Simulation summary

Crystal  System  Functional  Remark  Stable defect charge at E<sub>F</sub> − E<sub>V</sub> = 0, with E<sub>V</sub> that of Si [e]  q at E<sub>F</sub> = E<sub>CBM</sub> of Si [e]
missing N atom near the interface of a Si<sub>3</sub>N<sub>4</sub> film on Si(111)  4.2 Å into the amorphous Si3N4 from interface 2, at a site bonded to 3 Si  TASK  one site in one model; shallow levels aren't counted; includes a wider rearrangement of the stack  1  0.00
interstitial hydrogen near the Si(001)/SiO<sub>2</sub> interface (model 2)  0.1 Å into the Si from interface 2, bonded to 2 Si at charge +1, bonded to 1 Si at charge -1  r2SCAN  one site in one model; shallow levels aren't counted  1  0.00
an O vacancy near the interface of HfO2/SiO2 on Si(110)  1.5 Å into the amorphous HfO2 from interface 2, the first interface of SiO2 with HfO2, at a site bonded to 3 Hf  r2SCAN  one site in one model; shallow levels aren't counted  1  0.00
an O vacancy with added 2 H near the interface of HfO2 on Si(001)  0.3 Å into the amorphous HfO2 from interface 1, the upper (001) face of Si against HfO2  TASK  one site in one model; shallow levels aren't counted; the passivant doesn't stay bonded at the defect; its depth differs with its charge  2  0.00
H interstitial near the Si(001) interface with Si<sub>4</sub>O<sub>5</sub>N<sub>2</sub>  4.3 Å into the amorphous Si4O5N2 from interface 1, bonded to 1 N at charge +1, bonded to 1 Si at charge -1  TASK  one site in one model; shallow levels aren't counted  1  -1
a Si dangling bond (backed by two Si and one O) near the interface of Al2O3 on Si(001)  0.6 Å into the Si from interface 1, the upper (001) face of Si against Al2O3  HISS  one site in one model; shallow levels aren't counted  1  -1
Si_3≡Si• defect near the interface of the ZrO<sub>2</sub>/SiO<sub>2</sub>/Si(001) stack  0.7 Å into the Si from interface 4, the lower (001) face of Si against SiO2  HSE06  one site in one model; shallow levels aren't counted  0.00  -1
O vacancy near the interface of Hf<sub>0.5</sub>Zr<sub>0.5</sub>O<sub>2</sub>/SiO<sub>2</sub> on the Si(001) substrate  0.1 Å into the amorphous SiO2 from interface 3, the second interface of SiO2 with Hf0.5Zr0.5O2, at a site bonded to 2 Hf + 1 Zr  TASK  one site in one model; shallow levels aren't counted  1  0.00